formula; symmetry; system; theory; remark; result; experimental value
Zr5Ru; C2/m; Hf substituting for Zr (13-fold site), 1 in 30; r2SCAN meta-GGA; -; density of electronic states g(E) within roughly 0.4 eV on either side of the Fermi level 1.081 states/eV per atom; -
intermetallic LaCu2Zn2; I4/mmm; -; r2SCAN+D3(BJ); -; density of electronic states g(E) within roughly 0.4 eV on either side of the Fermi level 0.622 states/eV per atom; -
intermetallic Ca4Zn3Sn; R-3m; -; HSE12s; -; density of electronic states g(E) within roughly 0.4 eV on either side of the Fermi level 0.528 states/eV per atom; -
ordered Tl2S0.5Se0.5; C2/m; (010)-oriented surface, slab thickness = 4.4 Å; PET-OMat-S (machine-learned potential); -; E_surf 0.2 J/m²; -
niobium tungsten molybdenum selenide (NbWMo2Se8); Imm2; neutral Mo antisite on the Se site (site 4 of 4), 24 atoms per supercell, pure elements as reference; r2SCAN+rVV10; -; formation energy E_f 3.8 eV; -
U2N3; P-3m1; -; DFT-LDA; doubtful: it includes the strain energy of another functional's geometry; formation energy -1.6 eV atom⁻¹; U2N3 (Ia-3): formation enthalpy = -169 kcal/mol (298 K)
Hf2S2Se4Zr; P-3m1; -; RS-DDH; -; "calculated largest energy gap near the Fermi level 0.918 eV; calculated occupied-unoccupied gap 0.918 eV"; -
intermetallic HfFe4Pt; F-43m; Ta on the Hf site, 1-in-4 replacement; HSE06 hybrid DFT; -; "density of electronic states g(E) within roughly 0.4 eV on either side of the Fermi level 0.516 states/eV per atom; spin polarization near the Fermi level -30.31 %; total magnetization of the cell 41.74 μB; largest single-site spin moment (m_max) 2.889 μB"; -
PdCuGaO4; Imma; Co substituting for Pd, 1 in 4; mBEEF; -; calculated occupied-unoccupied gap 0.000 eV; -
Cl2HgO2Sn2; C2/m; -; DFT (PBEsol); doubtful; harmonic mean of the directional hole effective masses 1.145 mₑ; -
tantalum niobium phosphide (Ta2NbP); Cmcm; (010)-oriented surface, slab thickness = 14.4 Å; DFT (PBEsol); -; work function φ 4.5 eV; -
Ba4Ge2O; P21/m; -; HSE06 hybrid DFT; -; density of electronic states g(E) within roughly 0.4 eV on either side of the Fermi level 0.204 states/eV per atom; -
trirutile O6Ta2V; -; Au on the Ta site, 1-in-8 replacement; r2SCAN+D3(BJ); not the ground state; "total magnetization of the cell 8 μB; largest single-site spin moment (m_max) 1.668 μB"; -
intermetallic MoPtNi4; F-43m; -; HSE06 hybrid DFT; -; density of electronic states g(E) within roughly 0.4 eV on either side of the Fermi level 0.640 states/eV per atom; -
barium niobium nitride (Ba2NbN3); C2/c; (001)-oriented surface, slab thickness = 6.6 Å; HSE06 hybrid DFT; -; electron affinity χ 1.4 eV; -
intermetallic Au3In4Sn2; I-4m2; (100)-oriented surface, slab thickness = 9.3 Å; HSE06 hybrid DFT; doubtful: it includes the strain energy of another functional's geometry; E_surf 0.6 J/m²; -
niobium rhodium cobalt antimonide (Nb8RhCo2Sb4); I-42m; neutral Sb monovacancy, 30 atoms/cell; DFT-LDA; -; density of electronic states g(E) within roughly 0.4 eV on either side of the Fermi level 0.887 states/eV per atom; -
intermetallic Ti3Sn; Pm-3m; Pb on the Sn site, 1-in-8 replacement; rMS-RPBEl; -; density of electronic states g(E) within roughly 0.4 eV on either side of the Fermi level 1.396 states/eV per atom; -
As4BGaIn2; Pm; N on the As site (site 7 of 8), 1-in-16 replacement; HSE06 hybrid DFT; -; calculated occupied-unoccupied gap 0.056 eV; -
Mg2Cd3STe4; Cm; -; DFT (PBEsol); doubtful; harmonic mean of the directional hole effective masses 0.278 mₑ; -
lanthanum yttrium indium telluride (La2YIn3Te6); C2/m; (010)-oriented surface, slab thickness = 6.7 Å; DFT (PBEsol); -; electron affinity χ 3.5 eV; -
dimagnesium silicate; P-3m1; Zr on the Mg site (site 1 of 2), 1-in-8 replacement; r2SCAN meta-GGA; -; ΔE_sub 2.3 eV; -
chromium manganese silicide (Cr5MnSi2); P-4m2; neutral Si monovacancy, 32 atoms per supercell, pure elements as reference; HSE06 hybrid DFT; doubtful: it includes the strain energy of another functional's geometry; formation energy E_f 4.4 eV; -
intermetallic Pt5Ag6; C2/m; (100)-oriented surface, slab thickness = 9.1 Å; r2SCAN meta-GGA; -; density of electronic states g(E) within roughly 0.2 eV on either side of the Fermi level 0.691 states/eV per atom; -